compound	system	method	remark	result
pristine Pt(111)	reaction Ru(tmm)(CO)3 → C7H5O3Ru* + H* (by C-H scission; Ru(tmm)(CO)3 = tricarbonyl(trimethylenemethane)ruthenium) at a full inhibitor layer of aniline (bound by aniline → aniline*; 1.8 per nm²), 10 Pa gas pressure, 1.67 nm² cell	transition-state theory on r²SCAN+rVV10	not checked against measurements; from a constrained structure, not a true saddle; no path to this product was searched; the inhibitors move aside, over an unknown barrier; the top may be a constrained point on the way into the layer; with estimated vibrations	log10 of the net turnover frequency in s⁻¹ at 150 °C, neglecting competing reactions -0.9; log10 of the net turnover frequency in s⁻¹ at 250 °C, neglecting competing reactions -1.1; log10 of the net turnover frequency in s⁻¹ at 350 °C, neglecting competing reactions -1.1
Hf_W in WSi2(112) (tetragonal, Si-terminated, site depth 3.1 Å)	-	BEEF-vdW on rescaled rev-vdW-DF2 geometries	the same calculation in rev-vdW-DF2 missed its lab check on pure metals	formation energy of substitutional Hf on the W site (referenced to the elemental solids) 0.13 eV; segregation energy E_seg with respect to the same type of site at a depth of 5.1 Å (negative if this site is favoured) -0.27 eV
bare W(110) surface	O atom (in ClMoO2; bonded to Mo, and to W of the surface) of the adsorbed product of the step MoO2Cl2 → MoO2Cl* + Cl*, coverage = 0.88/nm2	RPBE ΔSCF on r²SCAN+rVV10 geometries	its lab check passed, but had no case like this; the product may have lower forms	BE(O 1s) relative to the Fermi edge with single-line experimental calibration 530.01 eV
low-density amorphous structure of InGaZnO4 at 4.75 grams per cubic centimetre	O atom (bonded to 1 In and 2 Ga; 3.09 Å from the defect) at an O vacancy holding one H (charge -1; as H on metal; the missing O was bonded to 2 In and 1 Ga; nearest metals Ga at 1.9 Å, In at 2.0 Å, In at 2.2 Å, Zn at 3.3 Å and Zn at 3.4 Å)	HSE06 on r²SCAN geometries	such values missed their lab check; a learned potential made the glass; the structure isn't a minimum in HSE06; metals trap two of the electrons, and in HSE06 such forms are almost never as stable as charge +1	¹⁷O quadrupole coupling C_Q (eQV_zz/h) 5.31 MHz
proton dissociation step [Ru(NH2OH)(H2O)5]^3+ <=> [Ru(NH2OH)(OH)(H2O)4]^2+ + H^+ in water	ligand, in any protonation state: hydroxylamine	r²SCAN-D4/SMD//B3LYP-D4 with 12 explicit outer waters	the same calculation in ωB97M-V/SMD missed its lab check; the method's mean absolute error on like measurements is 2.6 log units; a structure keeps a stray imaginary mode	acid dissociation exponent at 25 °C -3.0
AlN(0001) with three NH2 and one NH3 per four surface Al atoms	RuO4 adsorbed, A = 1.00 nm² per cell	transition-state theory on HSE06-D3(BJ)//r²SCAN+rVV10	not checked against measurements; the polar slab has an unscreened field	Arrhenius E_des for intact molecular desorption at 250 °C 0.32 eV; log10 k_des (k_des in s⁻¹) for desorption of the intact molecule at 150 °C 11.3; log10 k_des (k_des in s⁻¹) for desorption of the intact molecule at 250 °C 12.0; log10 k_des (k_des in s⁻¹) for desorption of the intact molecule at 350 °C 12.5; log10 k_des (k_des in s⁻¹) for desorption of the intact molecule at 450 °C 12.8
an isolated pair of neutral Se and Cd atoms	lowest electronic state found, spin-unrestricted	scalar-relativistic r²SCAN	-	total spin squared ⟨S²⟩ at an interatomic distance of 0.7 Å 0.59; total spin squared ⟨S²⟩ at an interatomic distance of 0.8 Å 0.00; total spin squared ⟨S²⟩ at an interatomic distance of 0.9 Å 0.00; total spin squared ⟨S²⟩ at an interatomic distance of 1 Å 0.00; total spin squared ⟨S²⟩ at an interatomic distance of 1.1 Å 0.00; total spin squared ⟨S²⟩ at an interatomic distance of 1.2 Å 0.00
(0001) surface of β-Si3N4 bearing 6.0 NH2 and 6.0 NH per square nanometer	band of the symmetric N-H stretch of weakly hydrogen-bonded NH2 bonded to Si (2 modes per cell) at the reacting site before the step N-H* + SiMe3Cl → N-SiMe2Cl* + CH4, in-plane cell area of 1.5 nm²	rev-vdW-DF2	-	d_avg of the bonds involved in the stretching mode 1.021 Å
gas-phase dissociative electron attachment e⁻ + AlEt2Cl → AlEtCl⁻ + C2H5	-	B2GP-PLYP-D3(BJ)//ωB97X-D3(BJ)	not checked against measurements	thermodynamic threshold (T = 0 K) 1.73 eV
amorphous In-Ga-Zn oxide (In:Ga:Zn = 1:3:6)	O atom (bonded to 1 Ga and 3 Zn; 3.80 Å from the defect) at interstitial H (charge +1; as a hydroxyl; nearest metals Zn at 2.4 Å, Zn at 2.5 Å, Zn at 2.5 Å, Zn at 2.6 Å and Ga at 2.8 Å)	DFT-r2SCAN	not checked against measurements; a learned potential made the glass; without the cell's charged background, about 0.2 eV higher per unit of positive charge; with the core hole its sign may differ	initial-state O 1s core-level binding energy shift relative to the O average in the defect-free film 0.19 eV; O 1s binding energy shift in the initial-state approximation, relative to the same atom without the defect 0.11 eV
gas-phase dissociative electron attachment e⁻ + Ta(NEtMe) → Ta⁻ + NEtMe	-	ωB97M-V//ωB97X-D3(BJ)	not checked against measurements; an atom's spin-orbit lowering may be too small	thermodynamic threshold (T = 0 K) 3.59 eV
amorphous TiO2 with 4.1 OH per nm²	reaction O-H* + MoCp2H2 → O-MoH(C5H5)2* + H2 (MoCp2H2 = bis(cyclopentadienyl)dihydridomolybdenum), 1.46 nm² cell, gas at 10 Pa	transition-state theory on optB88-vdW//r²SCAN+rVV10	r2SCAN+rVV10 missed its lab check on sticking probabilities; one patch of a glass that a learned potential made	log10 of the net turnover frequency in s⁻¹ at 150 °C, neglecting competing reactions -0.6; log10 of the net turnover frequency in s⁻¹ at 250 °C, neglecting competing reactions 1.9; log10 of the net turnover frequency in s⁻¹ at 350 °C, neglecting competing reactions 2.1; log10 of the net turnover frequency in s⁻¹ at 450 °C, neglecting competing reactions 1.9
Σ5 (310)[001] symmetric tilt grain boundary in θ-CuAl2	-	r²SCAN + Landauer transport	this method missed its lab check on pure metals' clean boundaries; may include another fault beside the boundary	RA product 0.503 fΩ m²; average reflection probability R 31.8 %; ballistic Landauer conductance per unit area 0.6322 ×10¹⁵ S/m²
amorphous indium gallium zinc oxide with an atomic ratio of In:Ga:Zn = 3:1:1	O atom (bonded to 2 In and 1 Ga; to 2 In, 1 Ga and 1 Zn without the defect; 2.44 Å from the defect) at interstitial H (charge +1; as a hydroxyl; nearest metals In at 2.4 Å, In at 2.5 Å, In at 2.6 Å, Ga at 3.1 Å and In at 3.1 Å)	HSE06 on r²SCAN geometries	such values missed their lab check; a learned potential made the glass	¹⁷O quadrupole coupling C_Q (eQV_zz/h) 3.58 MHz
(101) surface of α-cristobalite SiO2 at a coverage of 4.9 NH2 nm⁻²	reaction N-H* + SiH3(NiPr2) → N-SiH3* + HNiPr2 (first ligand exchange), in-plane supercell area of 1.63 nm²	HSE06-D3(BJ)//r²SCAN+rVV10 with a ωB97M-V cluster correction	r2SCAN+rVV10 missed its lab check on barriers; the surface is metastable, as it has a lower form	E_a (from the adsorbed state) 1.42 eV; transition state energy E_TS referenced to the non-interacting reactants 0.73 eV; backward activation energy from the adsorbed product complex 1.39 eV; overall barrier height including desorption, max(E_j − E_i) over all states i and later states j 1.42 eV
Y adatom on Al/Y-terminated D019 Al3Y(0001)	without surface reconstruction	RPBE	not checked against measurements; this ideal face wouldn't be stable in equilibrium	effective formation energy at 300 °C relative to the stoichiometric bulk crystal 0.37 eV